First-principles data

Crystal  Case  Theory  Remark  Result
fluorinated w-ZnO(10-10), 11.9 F nm⁻²  F atom (in ClF; bonded to Cl) of reacted ClF3 (split into ClF2 (on O and Zn) and F (on Zn)), coverage 0.75 per nm²  r²SCAN+rVV10  the surface is metastable, as it has a lower form; other products may be lower  bond length d(F-Cl) 1.66 Å; height along the surface normal, measured from the adsorbate-free slab's topmost heavy atom 0.1 Å
hydroxylated (-111) face of monoclinic-phase ZrO2 bearing 4.5 bridging OH groups per square nanometer  F atom (bonded to Cl; accepting an H bond from O) of intact adsorbed ClF3, coverage 0.75 per nm²  r²SCAN+rVV10  at best metastable, as a reacted form is lower  bond length d(F-Cl) 1.75 Å; d(H···A) of the H-bond accepted from O 1.78 Å; height along the surface normal, measured from the adsorbate-free slab's topmost heavy atom 1.2 Å